DFT results

HgAuTaTi2C2 (P2/m, No. 10); DFT (PBEsol); ΔHf -0.69 eV atom⁻¹
AlFeCa2O5 (P21/m, No. 11); r2SCAN+U; ΔHf -2.91 eV atom⁻¹; vs experiment: Ca4Al2Fe2O10 (Ima2): formation enthalpy = -5080 kJ/mol (298 K)
Pd7SbAs2 (I4/mmm, No. 139); r2SCAN meta-GGA; ΔHf -0.38 eV atom⁻¹
FeLa2B10 (Pbam, No. 55); r2SCAN meta-GGA; ΔHf -0.58 eV atom⁻¹